According to r2SCAN shifted to the HSE06 gap, NaCd$_{2}$ScF$_{8}$ (space group Cmmm) has a refractive index n along [100] at λ = 589 nm of 1.47, a RI at 589 nm (along b) of 1.48 and a real part of the refractive index for E ∥ c at 589 nm of 1.51.
At the r2SCAN level, KRaCuF$_{6}$ (space group P312) shows a net magnetic moment μ of 0.00 μ_B/atom.
According to r2SCAN+rVV10, Y8Si3Te3Se (space group R-3m) has a ⟨V$_{Bader}$⟩(Y) of 19.3 Å^3, a ⟨V$_{Bader}$⟩(Si) of 36.1 Å^3, a ⟨V$_{Bader}$⟩(Te) of 41.1 Å^3 and a ⟨V$_{Bader}$⟩(Se) of 32.7 Å^3.
At the r2SCAN level, SrNiRhGe2 (space group P4/nmm) shows an average volume per atom of 17.8 Å³/atom.
According to HSE06, VBr$_{2}$·2H$_{2}$O (space group C2/m) has a largest sphere-integrated V moment magnitude of 2.25 μ_B.
At the r2SCAN+rVV10 shifted to the HSE06 gap level, Li(NH$_{3}$)B$_{3}$H$_{8}$ (space group Cc) shows an E$_{onset}$ (direct absorption, α = 1/μm) of 7.49 eV, a computed absorption onset relative to the band gap of 0.09 eV, an E$_{onset}$ (direct absorption, α = 10/μm) of 7.71 eV, an optical absorption coefficient for vertical transitions at a wavelength of 589 nm of 0.00 per μm and a photovoltaic efficiency limit of a 0.5 μm film from direct optical transitions of 0.0 %.
At the r2SCAN level, Ca$_{12}$Ni$_{6}$Ga (space group Im-3) shows a modulus of the nickel nuclear quadrupole coupling e²Qq/h of 7.34 MHz, a max. NQR freq. (Ni) of 3.74 MHz and an electric field gradient (EFG) V$_{zz}$ at gallium nuclei of 0.00 ×10²¹ V/m².
At the r2SCAN level, Ti$_{2}$Au$_{8}$Zn (space group C2/m) shows an electric field gradient (EFG) V$_{zz}$ at titanium nuclei of 1.49 ×10²¹ V/m², an EFG asymmetry parameter η at the Ti site of 0.88, a modulus of the titanium nuclear quadrupole coupling e²Qq/h of 8.91 MHz, a max. NQR freq. (Ti) of 1.75 MHz, an electric field gradient (EFG) V$_{zz}$ at zinc nuclei of 4.59 ×10²¹ V/m² and an EFG asymmetry parameter η at the Zn site of 0.40.